crystal, symmetry, case, theory, remark, result
amorphous oxide of In and Ga in the atomic ratio 1:1, -, "O atom (neighbours Ga at 1.81 Å (which has 4 O), Ga at 1.86 Å (4 O), In at 2.15 Å (6 O); 3.2 Å from the defect) at an O vacancy holding one H (charge +1; as H on metal; the missing O was bonded to 1 In and 2 Ga; nearest metals Ga at 1.7 Å, In at 2.2 Å, Ga at 2.8 Å, In at 3.4 Å and Ga at 3.6 Å)", r2SCAN ΔSCF, "not checked against measurements; a learned potential made the glass; includes a lasting rearrangement of the glass; without the cell's charged background, about 0.2 eV higher per unit of positive charge", core-level O 1s binding-energy shift (relative to its element's mean in the defect-free film) 0.57 eV
amorphous HfO2 on monolayer MoS2, -, O atom (bonded to 4 Hf at 2.06 to 2.44 Å; 4.2 Å from the defect's centre; 4.0 Å into the amorphous HfO2 from the interface) at an O vacancy (charge +2; 6.1 Å into the amorphous HfO2 from the interface) in a stack, HSE06 ΔSCF on HSE06+D3(BJ) geometries, atoms' shifts narrowly missed their lab check; one small model of the interface; includes a wider rearrangement of the stack, core-level O 1s binding-energy shift (relative to the same atom without the defect) 0.89 eV
α-quartz SiO2, P3221, "As on Si's site next to a vacancy of Si, charge -3, atom: O with 1 As at 1.61 Å, 1.6 Å from the defect", PBEsol ΔSCF on r2SCAN geometries, "such values missed their lab check; an unsure alignment; less sure, as charge may have moved towards the hole", core-level O 1s binding-energy shift (relative to the perfect crystal) -3.70 eV
β-silicon nitride, -, "Ge_Si–O_N complex, charge -1, on the N site with 3 Si at 1.73 Å, atom: O with 2 Si at 1.63 to 1.64 Å, part of the defect", r2SCAN ΔSCF, such values missed their lab check, core-level O 1s binding-energy shift (relative to O on N's site at charge +1) -2.95 eV; initial-state part of the O 1s shift (relative to O on N's site at charge +1) -3.30 eV; final-state (screening) part of the O 1s shift (relative to O on N's site at charge +1) 0.35 eV